Calculated properties

We ran ωB97M-V/SMD//B3LYP-D4 with no outer waters on aqueous [Au(NH2OH)2]⁺ (linear, singlet, ligand bound by 2 amine N, protonated at O on N ×2; ligand, in any protonation state: hydroxylamine) and found that its q_IAO(Au) is 0.51 e, its ⟨q_IAO(NH2OH)⟩ per ligand is 0.25 e and its maximum hydrogen IAO charge is 0.431 e.